Computed values

| formula | space group | case | theory | result |
|---|---|---|---|---|
| (11$\bar{2}$0) CrTi$_{2}$MoN$_{4}$ surface | P3m1 | 7.0 Å film | HSE06 hybrid DFT | calculated bandgap 0.00 eV |
| Rb$_{2}$NaAsF$_{6}$ | Fm$\bar{3}$m | - | HSE06 hybrid DFT | calculated largest eigenvalue gap in the neighborhood of the Fermi level 5.986 eV; calculated energy gap between occupied and unoccupied states 5.986 eV |
| In4AlP2As3 | Cm | - | r2SCAN meta-GGA | lattice constant a 7.270 Å; b lattice parameter 4.197 Å; lattice constant c 17.35 Å |
| HgZn$_{4}$S$_{3}$Te$_{2}$ | Cm | neutral missing Zn atom (VZn) (next to 4 S), 30-atom cell, from the pure elements | SevenNet-0 (machine-learned potential) | formation enthalpy 1.88 eV |